DFT results

Compound & Space group & Case & Method & Remark & Result \\
\hline
SiOCH model surface of methylated a-SiO$_2$ (2.8 Si-CH$_3$/nm², 1.4 OH/nm²) & - & dicarbonyl(methylcyclopentadienyl)(nitrosyl)molybdenum adsorbed, 1.45 nm² cell & rev-vdW-DF2//r²SCAN+rVV10 & not checked against measurements; one patch of a glass that a learned potential made; the slab may have a lower form & molecular E$_{ads}$, negative for exothermic adsorption -0.73 eV \\
2H-molybdenum ditelluride & P6$_3$/mmc, hexagonal & Si substituting for Mo (Si$_{Mo}$) & r²SCAN+rVV10 with HSE06 band edges & such peaks were too low in GaN & E$_{em}$ (radiative h⁺ capture, initial charge -1) 0.59 eV \\
Al$_3$Os$_2$ & I4/mmm, tetragonal & (100) top surface, current in that plane and perpendicular to [010], single crystal with fully diffuse surfaces & r²SCAN + a Boltzmann size-effect model & not checked against measurements; its bulk resistivity comes from a calculation that missed its lab check & square-wire resistivity at 295 K and 5 nm linewidth 143 μΩ cm; square-wire resistivity at 295 K and 10 nm linewidth 89.2 μΩ cm; square-wire resistivity at 295 K and 20 nm linewidth 63.6 μΩ cm \\
a-InGaZnO$_4$ cooled at a rate of 3 × 10¹² K/s & - & Ga atom (bonded to 5 O; 2.90 Å from the defect) at an O vacancy (charge 0; the missing O was bonded to 3 In; nearest metals In at 1.7 Å, In at 2.1 Å, In at 2.4 Å, Ga at 2.9 Å and Ga at 3.5 Å) & DFT (r2SCAN) & not checked against measurements; a learned potential made the glass; with the core hole its sign may differ & initial-state Ga 1s core-level binding energy shift relative to the Ga average in the defect-free film 0.19 eV; change in the atom's initial-state Ga 1s binding energy on introducing the defect 0.31 eV \\
interstitial Ca in a-SiN:H with 20 at.% H & - & charge 0, mean over cells & DD-PBE0 on r²SCAN geometries & not checked against measurements; the glass is a bond-switching model; the guest binds to a flaw of the glass in some cells; a lower path may be missing & overall barrier to travel 10 Å from the most stable position 2.51 eV \\
a 6-atom Al cluster on Pt(111) & - & lowest flat-lying form & r²SCAN+rVV10 & - & minimum Al–Al distance within the cluster 2.77 angstrom; d$_{min}$ to surface Pt 2.40 angstrom; Bader net charge on the supported cluster (positive = electron-deficient) 8.27 e; Σm_Hirshfeld over the cluster atoms (spin only) 0.0 μ_B; E$_{adh}$, frozen free-cluster reference (positive = bound) 22.12 eV \\
gas-phase dissociation TaCl2(OMe) → TaCl(OMe) + Cl & - & - & PBE0-D3(BJ)//ωB97X-D3(BJ) & not checked against measurements; a ground state's spin is unsure & dissociation energy at 0 K 4.75 eV \\
Ru(tmm)(CO)3 adsorbed on Ru(10-15) & - & tmm: trimethylenemethane & detailed balance with unit sticking on optB88-vdW//rev-vdW-DF2 & the same calculation in rev-vdW-DF2 missed its lab check on binding energies & log10 of the thermal desorption rate constant k$_{des}$ in s⁻¹ at 200 °C -30.4; log10 of the thermal desorption rate constant k$_{des}$ in s⁻¹ at 300 °C -21.8; log10 of the thermal desorption rate constant k$_{des}$ in s⁻¹ at 400 °C -15.9 \\
gaseous IrS3⁺ & - & singlet, rearranged, cation of: iridium trisulfide & ωB97X-D3(BJ) & lacks the spin-orbit correction & zero-point energy E$_{ZP}$ 0.127 eV \\
the reaction Ru(EtCp)2* → Ru(cyclo[C(CHCH3)CHCHCHCH])(EtCp)* + H* on Ru/Si-terminated CsCl-type RuSi(110) & - & - & harmonic transition-state theory on optB88-vdW//rev-vdW-DF2 & the same calculation in rev-vdW-DF2 missed its lab check on barriers & log10 k$_{fwd}$ (s⁻¹) at 200 °C 3.6; log10 k$_{fwd}$ (s⁻¹) at 300 °C 5.2; log10 k$_{fwd}$ (s⁻¹) at 400 °C 6.2; common logarithm of the rate constant of the back reaction in s⁻¹ per site, at 300 °C and unit coverages 7.4; log10 γ at 300 °C, γ = reaction probability per gas-surface collision -3.7 \\
amorphous In-Ga-Zn oxide (In:Ga:Zn = 10:1:1) & - & In atom (neighbours O at 2.09, 2.09, 2.16, 2.18 and 2.28 Å; nearest metal In at 3.36 Å; 2.5 Å from the defect) at an O vacancy (charge +2; the missing O was bonded to 3 In; nearest metals In at 2.3 Å, In at 2.3 Å, In at 2.5 Å, In at 3.1 Å and In at 3.2 Å) & HSE06 ΔSCF on r²SCAN geometries & not checked against measurements; a learned potential made the glass; without the cell's charged background, about 0.2 eV higher per unit of positive charge & XPS chemical shift ΔE$_b$ of the In 3d level relative to its mean in the defect-free film 0.47 eV \\
the second transition state in the aqueous oxidation of the Ge-Si bond of GeH(SiH3)F-SiH3 (a cluster model of SiGe) by HO2⁻ & - & 3 further explicit waters, etchant at 1 mol/L, multistep oxidation; at this point: Si-O forms and Ge-O breaks & ωB97M-V/SMD//B3LYP-D4 & the vibrations don't confirm a saddle & Ge-Si WBO (bond to leaving group) 0.96; IAO atomic charge at the Ge centre 0.53 e; IAO charge q(Si) of the leaving atom 0.45 e \\
gas-phase dissociative ionization e⁻ + BMe3(NH3) → BMe3⁺ + NH3 + 2 e⁻ & - & - & B2GP-PLYP-D3(BJ)//ωB97X-D3(BJ) & not checked against measurements & thermochemical threshold at 0 K 10.30 eV \\
amorphous SiO$_2$ film on amorphous InGaZnO$_4$ & - & O atom (bonded to 1 H at 1.01 Å, 1 Ga at 1.90 Å and 1 In at 2.17 Å; bonded to the added H; 6.8 Å into the amorphous InGaZnO4 from the interface) at an O vacancy with added H (charge +3; 6.3 Å into the amorphous InGaZnO4 from the interface) in a stack & PBEsol ΔSCF on HSE06 geometries & atoms' shifts narrowly missed their lab check; one small model of the interface; includes a wider rearrangement of the stack; atoms move off their sites; the passivant doesn't stay bonded at the defect & O 1s core-level shift (CLS) referenced to the same atom in the defect-free cell 2.32 eV; contribution of initial-state effects to the oxygen 1s XPS shift compared with the same atom without the defect 1.49 eV; final-state contribution to the O 1s core-level shift relative to the same atom without the defect 0.83 eV \\
OH-terminated amorphous HfO$_2$ (6.7 OH nm⁻²) & - & tris(dimethylamino)(methyl)silane adsorbed, 1.19 nm² cell, gas at 10 Pa & transition-state theory on rev-vdW-DF2//r²SCAN+rVV10 & not checked against measurements; one patch of a glass that a learned potential made & log10(θ) at adsorption-desorption equilibrium for the intact molecule, 250 °C, reactions ignored -6.5 \\
C dangling bond (backed by three C) near the interface of SiO2 on diamond(111) & - & 0.8 Å into the diamond from interface 2, total charge 0, reaction: C• + H2 → C-H + H & r²SCAN + harmonic transition-state theory & one path at one site in one model; only H's modes are counted; no tunnelling; not checked against measurements & reverse H/D kinetic isotope effect at 125 °C 2.1; reverse H/D kinetic isotope effect at 400 °C 1.7 \\